First-principles data

We ran hybrid DFT (HSE06) on a neutral vacancy on the Se sublattice (site 3 of 6) in Sn<sub>2</sub>Ge<sub>2</sub>SSe<sub>3</sub> [No. 6] (32-atom cell) and found that its calculated max. energy gap near E<sub>F</sub> is 0.465 eV and its calculated gap between the highest occupied and lowest unoccupied levels is 0.465 eV.
We ran DFT (PBEsol) on ordered Hf<sub>0.5</sub>Zr<sub>0.5</sub>O<sub>2</sub> [No. 115] and found that its average ε<sub>∞</sub> is 5.366, its mean long-wavelength refractive index is 2.316 and its birefringence (n<sub>e</sub> − n<sub>o</sub>) is -0.115.
When the (11-20) surface plane of SnSi<sub>5</sub> [No. 156] (8.0 Å film, hydrogen-capped) is calculated with DFT (PBE), the electron affinity χ is 3.51 eV.
When InAlNSb [P3m1] is calculated with DFT (PBEsol), the lowest zone-center optical phonon frequency (negative if imaginary) is 60.22 1/cm.
We ran GFN1-xTB (tight binding) on neutral Si on the Ge site (site 7 of 10) in ordered Ge<sub>0.625</sub>Si<sub>0.375</sub> [No. 1] (32-atom cell) and found that its calculated gap between the highest occupied and lowest unoccupied levels is 0.129 eV.
We ran DFT (LDA) on a sheet of TiSnSe4 [P2/m] (1 layer) and found that its work function φ is 5.85 eV.
We ran SevenNet-0 (machine-learned potential) on a neutral vacancy on the Se sublattice (site 2 of 3) in ZrSe<sub>3</sub> [No. 11] (32-atom cell, Zr-rich) (remark: doubtful: it includes the strain energy of another functional's geometry) and found that its formation energy is -1.05 eV.
When Mn substituting for W in hexagonal WSi2 [P6222] (1 in 9) is calculated with optB88-vdW (remark: doubtful: it includes the strain energy of another functional's geometry), the substitutional energy is 0.27 eV.